Simulation summary

* Si (space group Fd-3m), under a constant hydrostatic pressure of 4 GPa, in tension along [111], other stresses relaxed, stress and strain counted from the hydrostatic state: r2SCAN lateral strain in the [1-10] direction at 1% elongation -0.2 %, lateral strain in the [1-10] direction at 2.5% elongation -0.5 %, lateral strain in the [1-10] direction at 5% elongation -0.9 %, lateral strain in the [1-10] direction at 7.5% elongation -1.3 %, lateral strain in the [1-10] direction at 10% elongation -1.6 %, lateral strain in the [1-10] direction at 12.5% elongation -1.8 %